Calculated properties

tetragonal TiO2 [I4_1/amd, #141]; SevenNet-0+D3(BJ) (machine-learned potential); energy relative to the P63/mmc structure 1.01 meV/atom